Computed values

(110)-oriented Sc2Cu2Sn surface (space group Cmmm), 7.9 Å thick film by r²SCAN -> work function 3.29 eV